First-principles data

Ag2GeO3 in Cc; PBEsol (remark: without LO-TO splitting); ω_max(Γ): 784 cm⁻¹
CaPtGe in Imm2; SevenNet-0 (machine-learned potential) (remark: without LO-TO splitting); ω_max(Γ): 194 cm⁻¹
HfGeSe4 in I41/a, +2.4% [100] uniaxial strain; SevenNet-0 (machine-learned potential) (remark: without LO-TO splitting); ω_max(Γ): 203 cm⁻¹
AuCuZn4 in C2/m; PBEsol (remark: without LO-TO splitting); ω_max(Γ): 208 cm⁻¹
SrSnHgO2Br2 in Cm, in the SrSnHgO2Cl2 lattice; r2SCAN (remark: without LO-TO splitting); ω_max(Γ): 549 cm⁻¹
SnZrCl6 in R-3; HSE06 (remark: without LO-TO splitting); ω_max(Γ): 327 cm⁻¹
Nb2Ru6B in Fm-3m; PBEsol (remark: without LO-TO splitting); ω_max(Γ): 684 cm⁻¹
Mn4GaC in I422; PBEsol (remark: not the ground state; doubtful; without LO-TO splitting); ω_max(Γ): 535 cm⁻¹
HfNbBN in R3m; PBEsol (remark: without LO-TO splitting); ω_max(Γ): 701 cm⁻¹
Sr2AuP in R-3m; PET-MAD-S 1.6 (machine-learned potential) (remark: without LO-TO splitting); ω_max(Γ): 217 cm⁻¹
InGaAl2N3P in Pm; PET-MAD-S 1.6 (machine-learned potential) (remark: without LO-TO splitting); ω_max(Γ): 620 cm⁻¹
Rh2In3 in P-3m1; PBEsol (remark: without LO-TO splitting); ω_max(Γ): 202 cm⁻¹
Mg2Pt4Zn2B in I4/mmm; PET-OMAD-S (machine-learned potential) (remark: without LO-TO splitting); ω_max(Γ): 674 cm⁻¹
ordered Ge0.8Sn0.2S0.2Se0.8 in R3m, +1.5% [1-100] uniaxial strain; r2SCAN (remark: without LO-TO splitting); ω_max(Γ): 254 cm⁻¹
rutile-type tantalum(IV) oxide; vdW-DF-cx (remark: doubtful; without LO-TO splitting); ω_max(Γ): 679 cm⁻¹
CsLaIn2I6 in R3; PET-OMAD-S+D3(BJ) (machine-learned potential) (remark: without LO-TO splitting); ω_max(Γ): 125 cm⁻¹